First-principles data

ZnCl₂ + N₂H₄ → Zn(NH₂NH)Cl + HCl (gas-phase protonolysis); ωB97X-D3(BJ); new Zn–N bond length in the first product: 1.80 Å; Mayer bond order of the new Zn-N bond in the first product: 1.08; Zn Hirshfeld charge (first product): 0.56 e; distance between the newly bonded H and Cl atoms in the second product: 1.28 Å; MBO(H–Cl) for the new bond in the second product: 0.99